{"formula": "cubic SrPtGe (strontium platinum germanide)", "sg": "P2_13, #198", "xc": "AM05", "cell volume per atom [Å³/atom]": 24}